HSE06 hybrid DFT run on BaCd2F7 (space group I4/mmm) finished: computed spin-resolved band gap (one channel) = 6.43 eV
r2SCAN meta-GGA run on monoclinic LiEu2Si3 (space group C2/m) finished: ΔH_f = -0.58 eV per atom
r2SCAN meta-GGA run on YScSe3 (space group Cmcm) finished: 4d orbital population per Y atom (occupied states) = 1.8, 3d orbital population per Sc atom (occupied states) = 1.6, 4p orbital population per Se atom (occupied states) = 4.7, centre of gravity of the occupied Se 4p states with respect to the top of the valence band = -2.72 eV
r2SCAN meta-GGA run on orthorhombic Hf2InB2 (space group Cmmm) finished: reflectance (λ = 450 nm) = 53 %, reflectance (λ = 550 nm) = 51 %, reflectance (λ = 633 nm) = 49 %, reflectance (λ = 650 nm) = 48 %